DFT results

KNbOCl4 (C2) was studied in r2SCAN+rVV10, where its ⟨V_Bader⟩(K) equals 20.2 Å^3, its ⟨V_Bader⟩(Nb) equals 10.4 Å^3, its ⟨V_Bader⟩(O) equals 15.0 Å^3 and its ⟨V_Bader⟩(Cl) equals 29.9 Å^3.
Y2Cu3AgAl4 (P-4m2, No. 115) was studied in r²SCAN, where its ⟨V_Bader⟩(Y) equals 16.3 Å^3, its ⟨V_Bader⟩(Cu) equals 24.2 Å^3, its ⟨V_Bader⟩(Ag) equals 25.4 Å^3 and its ⟨V_Bader⟩(Al) equals 11.6 Å^3.
Within r²SCAN, NbO(PO4) (P4/n) is found to have a ⟨V_Bader⟩(Nb) of 9.3 Å^3, a ⟨V_Bader⟩(P) of 2.6 Å^3 and a ⟨V_Bader⟩(O) of 14.5 Å^3.
Within r²SCAN, La2Cu2In (Cmmm, No. 65) is found to have a ⟨V_Bader⟩(La) of 24.1 Å^3, a ⟨V_Bader⟩(Cu) of 20.2 Å^3 and a ⟨V_Bader⟩(In) of 33.5 Å^3.